Simulation summary

Within AM05, Ag5Zr2 (space group I4/mmm, No. 139) is found to have a calculated electronic band gap of 0.0 eV.